{"compound": "initially unpassivated, dimerized silicon (100) in the buckled p(2×2) structure, after adsorbing 8.5 chlorine atoms per nm²", "system": "removal of one surface atom as SiCl2(g), 1.18 nm² surface cell", "method": "rev-vdW-DF2//r2SCAN+rVV10", "remark": "not checked against measurements; a rebuilt layer, which a real surface needn't reach; an upper bound", "minimum removal energy over the sites sampled, any ligands coming from the surface [eV]": 1.52}
{"compound": "amorphous InGaZnO4", "system": "O atom (of a hydroxyl; neighbours Ga at 1.89 Å (which has 4 O), In at 2.25 Å (6 O); H at 0.987 Å; 0.99 Å from the defect) at interstitial H (charge -1; as a hydroxyl; nearest metals Ga at 2.5 Å, Ga at 2.7 Å, In at 2.8 Å, Ga at 3.2 Å and Zn at 3.2 Å)", "method": "r2SCAN meta-GGA", "remark": "not checked against measurements; a learned potential made the glass; it may ionize in a larger cell; metals trap two of the electrons, and in HSE06 such forms are almost never as stable as charge +1; includes a lasting rearrangement of the glass; without the cell's charged background, about 0.2 eV higher per unit of positive charge; with the core hole its sign may differ", "initial-state contribution to the O 1s binding energy shift from the average over O atoms in the defect-free film [eV]": 0.87, "initial-state contribution to the O 1s binding energy shift, referenced to the same atom with no defect present [eV]": 0.51}
{"compound": "interstitial C in a stack of monoclinic HfO2(010) between TiN(001) electrodes", "system": "2.1 Å from the electrode's outer plane at interface 1, 9.4×10¹³ per cm²", "method": "LAK", "remark": "one site in one model; the defect moves or rebonds away from this site; includes another atom's leaving its site", "Bader electrons gained by the electrode from the defect": -1.68, "Bader charge of the C atom [e]": -1.88}
{"compound": "bond scission of adsorbed SiCl(CH₃)₃ that gives Si(CH₃)₃* and Cl* on ruthenium (0001)", "method": "r2SCAN+rVV10//rev-vdW-DF2", "remark": "not checked against measurements", "energy of reaction with all species adsorbed separately [eV]": -1.47}
{"compound": "Cp adsorbed on Al/Ni-terminated NiAl(110) precovered with 6.4 Al(CH3) per nm²", "system": "surface cell area 0.94 nm²", "method": "rev-vdW-DF2", "remark": "this method missed its lab check on clean surfaces", "formation energy relative to CH₄(g) and H₂(g) [eV]": 7.09}
{"compound": "a-SiO₂ (4.1 OH/nm²)", "system": "O atom (in C2H4O; bonded to C, and to Si of the surface; accepting an H bond from O) of reacted MeCHO (inserted into a surface Si-O bond), θ = 0.69 nm⁻²", "method": "PBEsol ΔSCF on r2SCAN+rVV10 geometries", "remark": "not checked against measurements; one small patch, and a learned potential made the glass; the surface is metastable, as it has a lower form; other products may be lower", "core-level O 1s binding-energy shift (relative to O bonded to C in gaseous MeCHO) [eV]": -0.14}
{"compound": "Hf(OEt)4 adsorbed on Mo(110), with half a layer of O in threefold hollows (2×1)", "system": "associative (non-dissociative) adsorption at 0.55 nm⁻²", "method": "vdW-DF2", "remark": "not checked against measurements; counts from the monomer, though the vapour can be largely dimers", "adsorption energy (negative if bound) [eV]": -2.35}
{"compound": "TiN(111), with a full layer of O in the places of the next N, after adsorbing 12.9 Cl per nm²", "system": "reaction Cl(g) → Cl(surface), 0.93 nm² surface cell", "method": "r2SCAN+rVV10", "remark": "not checked against measurements; a rebuilt layer, which a real surface needn't reach", "average reaction energy from zero to this coverage [eV]": -2.70}
{"compound": "single W atom on freestanding monolayer 1H-WS₂ with an O_S substitutional defect in the upper face", "method": "RPBE on r2SCAN+rVV10 geometries", "remark": "not checked against measurements; assumes that the spin changes freely; a lower state that displaces an atom of the sheet isn't counted", "energy barrier for passing through the monolayer from its lowest-energy site [eV]": 3.98}
{"compound": "non-crystalline HfO₂", "system": "one Ar atom, diffusion bottleneck of a single cell, in an Hf4O4 ring, centered 1.78 Å from the closest atom of the guest-free glass, closest contact d(Ar–O) = 2.40 Å", "method": "r2SCAN on r2SCAN+rVV10 geometries", "remark": "not checked against measurements; a learned potential made the glass; bonds of the glass change; a lower path may be missing", "overall permeation barrier along the optimal minimum-energy path (MEP) through the glass, referenced to the isolated gas species [eV]": 5.51, "bottleneck energy of the easiest diffusion path through the glass, relative to the most stable site [eV]": 3.58}
{"compound": "amorphous In-Ga-Zn-O (In:Ga:Zn = 10:1:1)", "system": "In atom (neighbours O at 2.07, 2.09, 2.12, 2.18 and 2.22 Å; nearest metal Zn at 3.30 Å; 2.28 Å from the defect) at an O vacancy (charge +2; the missing O was bonded to 3 In and 1 Zn; nearest metals Zn at 2.1 Å, In at 2.2 Å, In at 2.3 Å, In at 2.3 Å and Ga at 3.4 Å)", "method": "LAK on r2SCAN geometries", "remark": "such values missed their lab check, which had only other elements; a learned potential made the glass", "¹¹⁵In quadrupole coupling C_Q (eQV_zz/h) [MHz]": 251, "EFG asymmetry parameter η": 0.50}
{"compound": "Al-terminated Al₃Ta(110) with an adlayer of OH", "system": "surface cell area 1.4 nm²", "method": "rev-vdW-DF2", "remark": "the surface itself rearranges; lies above a mixture of thinner and denser layers in rev-vdW-DF2", "work function for an areal density of 15.1 adsorbates per nm² [eV]": 2.83, "mean Bader partial charge summed over each adsorbate, at 15.1 adsorbates per square nanometer [e]": -0.88}
{"compound": "gas-phase ligand exchange Ru(EtCp)2 + AlH3 → RuH(EtCp) + AlH2(EtCp)", "method": "transition-state theory with Eckart tunneling on PW6B95-D3(BJ)//ωB97X-D3(BJ)", "remark": "not checked against measurements; in ωB97M-V at 300 °C it's limited by the products' separation, so only an upper bound", "log10 rate constant (cm3 molecule-1 s-1, 100 °C, high-P limit)": -43.5, "log10 rate constant (cm3 molecule-1 s-1, 200 °C, high-P limit)": -35.4, "log10 rate constant (cm3 molecule-1 s-1, 300 °C, high-P limit)": -30.1, "log10 rate constant (cm3 molecule-1 s-1, 400 °C, high-P limit)": -26.4}
{"compound": "self-trapped-hole peroxide center with net charge +2 in amorphous In-Zn mixed oxide ([In]:[Zn] = 1:1)", "system": "on atoms within a few Å of an O site at the top of the valence band, originally bonded to Zn at 1.95 Å, Zn at 1.97 Å, Zn at 2.16 Å, In at 2.17 Å, Fermi level at the conduction band minimum, against the perfect film", "method": "r2SCAN meta-GGA", "remark": "a learned potential made the glass; not checked against measurements, and a related check on crystals missed; one site in one model", "defect formation energy, q = +2 [eV]": 1.59}
{"compound": "gaseous Zr(NMe2)", "system": "name: (dimethylamido)zirconium", "method": "ωB97X-D3(BJ)", "remark": "a ground state's spin is unsure", "ZPE correction [eV]": 2.219}
{"compound": "the 180° domain wall on (11-20) in wurtzite InN", "system": "the armchair inversion boundary, at -2% biaxial strain across the polar axis", "method": "r2SCAN+rVV10", "remark": "not checked against measurements; one structure has almost no gap; small changes of the gap are unreliable", "calculated E_gap (of a single domain, on the supercell's k-mesh) [eV]": 0.02, "calculated E_gap (with the walls, on the supercell's k-mesh) [eV]": 0.07, "valence band edge relative to the single-domain value [eV]": 0.00, "conduction-band edge shift relative to a single domain [eV]": 0.06}